Computed values

Crystal  Case  Method  Remark  Log10 of the rate constant in s⁻¹ (once the molecule is beside the bond, 25 °C)
amorphous Ta₂O₅ network  reaction Ta-O + H2O → Ta-OH + H-O of one molecule with one Ta-O bond, single 2.06 Å bond picked for low TS energy, attacked Ta 5-fold coordinated by O, leaving O 2-fold coordinated by Ta, bond angle at that O 139°  transition-state theory on r2SCAN+rVV10  not checked against measurements; a learned potential made the glass; other bonds change too; may be several orders of magnitude too high; the search is unsure in glasses with a metal; includes the molecule's move from another atom, where it may react more easily; the attacked bond doesn't fully break; no tunnelling or back reaction  8.4